First-principles data

[GGA-PBEsol] VMo3B4 (space group No. 2): volume per atom = 9.9 Å³ per atom
[r²SCAN] Ti4NbW3Cu4 (space group No. 38): volume per atom = 14.8 Å³ per atom
[GGA-PBEsol] Ca2AgBiTe4 (space group P2/m): computed electronic band gap = 0.36 eV
[rVV10] C12H12N2Te2 (space group No. 2), -1.5% uniaxial strain along [001]: computed direct gap E_g,dir = 1.125 eV
[HSE12s] BaMn4O7 (space group No. 176) (remark: not the ground state): highest spin moment of any atom = 4.144 μB
[r²SCAN] RuAl2 (space group Fddd), +2% biaxial strain in the (001) plane: volume per atom = 14.2 Å³ per atom
[PET-MAD-S 1.6 (machine-learned potential)] Hf2TaSi2Ge (space group No. 65): ΔH_f = -0.34 eV per atom
[r²SCAN] Y2Pt3PdAl2 (space group No. 156), -1.5% uniaxial strain along [0001], other dimensions held: computed electronic band gap = 0.00 eV